When an unsupported 8-cation-layer (011) slab cleaved from ferroelectric o-Hf0.5Zr0.5O2 (Pca21) (1 HCl adsorbed for every 37 Å² of each face, alternately stacked Hf and Zr planes, polar direction parallel to c) is calculated with r2SCAN on r2SCAN+rVV10 geometries (remark: not checked against measurements; includes the effect of the field from its faces' net charge; it may have no barrier to the lower form; rough, as the bare film leaves this phase; only metastable), the average adsorption energy E_ads per HCl molecule, referenced to the clean slab (negative if favourable) is -1.247 eV.